Calculated properties

formula  symmetry  method  K$_{0}$ [GPa]
cubic B$_{3}$GaP$_{4}$  P$\bar{4}$3m, #215  SCAN  127